Calculated properties

α-cristobalite SiO2(101) with 4.9 single silanols per nm², reaction O-AlMe(OiPr)* + NH3 → O-AlMe(NH2)* + iPrOH (co-reactant's ligand exchange; following O-H* + AlMe2(OiPr) → O-AlMe(OiPr)* + CH4; the grafted Al is bonded to one O and one OH of the surface), 1.63 nm² cell
functional: transition-state theory on HSE06-D3(BJ)//r2SCAN+rVV10 with a ωB97M-V cluster correction
remark: r2SCAN+rVV10 missed its lab check on barriers
log10 of the reaction rate per free site (s⁻¹) from the gas phase at 1 Torr and 100 °C: 3.3
log10 of the reaction rate per free site (s⁻¹) from the gas phase at 1 Torr and 200 °C: 3.0
log10 of the reaction rate per free site (s⁻¹) from the gas phase at 1 Torr and 300 °C: 2.9
log10 of the reaction rate per free site (s⁻¹) from the gas phase at 1 Torr and 400 °C: 2.8
log_10 k(100 °C) for barrier crossing by the adsorbed reactant (k in s⁻¹): 3.6
log_10 k(200 °C) for barrier crossing by the adsorbed reactant (k in s⁻¹): 5.3